Compound & Symmetry & Theory & Result \\
\hline
Ca2NiAu3Al4 & P-4m2 & r2SCAN & elastic constant (C11) 124 GPa; elastic constant (C12) 56.7 GPa; elastic constant (C13) 82.0 GPa; elastic constant (C33) 130 GPa; elastic constant (C44) 24.7 GPa; elastic constant (C66) 26.3 GPa \\
SrAg2Sn2 & I4/mmm & r2SCAN & elastic constant (C11) 69.3 GPa; elastic constant (C12) 39.8 GPa; elastic constant (C13) 52.7 GPa; elastic constant (C33) 75.2 GPa; elastic constant (C44) 16.2 GPa; elastic constant (C66) 22.2 GPa \\
Cr2Mn3C2 & C2/c & r2SCAN & elastic constant (C44) 142 GPa; elastic constant (C55) 120 GPa; elastic constant (C66) 37.5 GPa; elastic constant (C15) -8.6 GPa; elastic constant (C25) 8.7 GPa; elastic constant (C35) -0.1 GPa \\
Y2TaIr3 & P6_3/mmc & r2SCAN & elastic constant (C11) 319 GPa; elastic constant (C12) 104 GPa; elastic constant (C13) 131 GPa; elastic constant (C33) 338 GPa; elastic constant (C44) 42.4 GPa \\
YIrBN & P4/nmm & r2SCAN & elastic constant (C11) 321 GPa; elastic constant (C12) 151 GPa; elastic constant (C13) 161 GPa; elastic constant (C33) 411 GPa; elastic constant (C44) 107 GPa; elastic constant (C66) 149 GPa \\
Ca3BiP & P4/mbm & r2SCAN+rVV10 & elastic constant (C11) 68.7 GPa; elastic constant (C12) 31.1 GPa; elastic constant (C13) 16.7 GPa; elastic constant (C33) 113 GPa; elastic constant (C44) 24.6 GPa; elastic constant (C66) 30.4 GPa \\
Hf2Co2Sn & Cmmm & r2SCAN & elastic constant (C11) 177 GPa; elastic constant (C12) 65.4 GPa; elastic constant (C13) 90.4 GPa; elastic constant (C22) 255 GPa; elastic constant (C23) 56.8 GPa; elastic constant (C33) 217 GPa \\
Y8CO4N3 & R-3m & r2SCAN & elastic constant (C11) 310 GPa; elastic constant (C12) 82.3 GPa; elastic constant (C13) 89.7 GPa; elastic constant (C33) 281 GPa; elastic constant (C44) 113 GPa; elastic constant (C14) -7.4 GPa \\